Computed values

- Zr4PdCd(001) surface in P4/mmm: GGA-PBEsol vacuum work function 3.98 eV
- BaPd2Sb in Pnma: r²SCAN volume 24.2 Å³ per atom
- AgAlGeSe4 in I-4: HSE calculated Eg 1.42 eV [experiment: AgAlGeSe4 (phase not stated): band gap 2.02 eV]
- FeCo6Zn3(100) surface in P21/m: RPBE RPBE molecular adsorption energy of CO2 -0.78 eV
- Ca2MgMoO6 in P21/c: r²SCAN enthalpy of formation -2.89 eV atom⁻¹
- MnNi2(311) surface in Cmmm: r²SCAN (remark: on (311), next to Mn and Ni) energy of dissociatively adsorbed H2O with adjacent fragments, using the r²SCAN functional -1.45 eV
- rock-salt MgS, point defect As(S): the study of a defect (r2SCAN, along one configuration coordinate) full width at half maximum of the defect emission at room temperature 0.48 eV, Huang–Rhys parameter S of the defect center 16.7
- BaZnP2O7 in P-1: G0W0 from r2SCAN calculated smallest vertical QP gap minus fundamental QP gap (G₀W₀ without e–h interaction) 0.00 eV